According to DFT-r2SCAN, trigonal TaSi4C5 (P3m1) has a D_calc of 5.267 g/cm^3, an average nearest-neighbor distance of 1.912 Å, a cell length a of 3.137 Å, a lattice constant c of 13.07 Å and a Ta-site bond length averaged over the 4 nearest neighbours of 2.061 Å.
According to r²SCAN+rVV10, trigonal VSSe (P3m1) (fixed HfSSe cell) has a density of states within about 0.4 eV of the Fermi energy of 0.493 states/eV per atom, a spin polarization near the Fermi level of 55.24 % and a maximum spin magnetic moment on a single atom of 1.451 Bohr magnetons.